With DFT (r2SCAN), we obtain for an O atom (bonded to 1 Ga and 3 Zn; 3.74 Å from the defect) at an O vacancy (charge +2; the missing O was bonded to 1 In, 1 Ga and 1 Zn; nearest metals In at 1.8 Å, Zn at 2.1 Å, Ga at 2.5 Å, Zn at 2.8 Å and Zn at 3.1 Å) in InGaZnO4 in a low-density amorphous state at 5.24 g/cm³ (remark: not checked against measurements; a learned potential made the glass; includes a lasting rearrangement of the glass; without the cell's charged background, about 0.2 eV higher per unit of positive charge; with the core hole its sign may differ) an O 1s XPS binding energy shift (initial-state approximation) referenced to the mean of all O sites in the defect-free film of 0.14 eV and an initial-state oxygen 1s core-electron binding energy minus that of the same atom without the defect of -0.11 eV.